Computed values

| formula | symmetry | system | functional | density of states within about 0.2 eV of the Fermi level [states/eV per atom] | energy relative to the unstrained cell [meV/atom] | uniaxial stress, positive in tension [GPa] |
|---|---|---|---|---|---|---|
| NbTaCN | Pm, #6 | +3% uniaxial strain along [100] | r2SCAN | 0.497 | 4.378 | 3.712 |